bare W(110), reaction [CHO2]* + MoCl5 → Cl* + [CHO2]MoCl4* at a full inhibitor layer of HCOOH (bound by HCOOH → CHO2* + ½ H2; 7.4 per nm²), 1.48 nm² cell / r2SCAN+rVV10 / net Bader charge of the reacting W atom at the TS 0.11 e / net Bader charge of the reacting O atom at the TS -1.23 e / net Bader charge of the reacting Mo atom at the TS 1.99 e / net Bader charge of the reacting Cl atom at the TS -0.53 e